HSE06 on r2SCAN geometries run on amorphous InGaZnO4 (cooled at 270 K/ps), Ga atom (neighbours O at 1.79, 1.85 and 1.88 Å; H at 1.58 Å; nearest metal Zn at 2.93 Å; 1.58 Å from the defect) at an O vacancy holding one H (charge -1; as H on metal; the missing O was bonded to 2 In and 2 Ga; nearest metals Ga at 2.1 Å, In at 2.4 Å, Ga at 2.4 Å, In at 2.8 Å and In at 3.2 Å) (remark: such values missed their lab check; a learned potential made the glass; it may ionize in a larger cell; metals trap two of the electrons, and in HSE06 such forms are almost never as stable as charge +1; includes a lasting rearrangement of the glass; the sign means little, as η is near 1) finished: ⁷¹Ga quadrupole coupling C_Q (eQV_zz/h) = 24.0 MHz, EFG tensor asymmetry = 1